Calculated properties

1. Pd2Y6O (P2_1/c): r²SCAN electronic DOS at the Fermi energy 0.84 per eV per atom
2. InNiHo (P-62m): r²SCAN electronic DOS at the Fermi energy 0.87 per eV per atom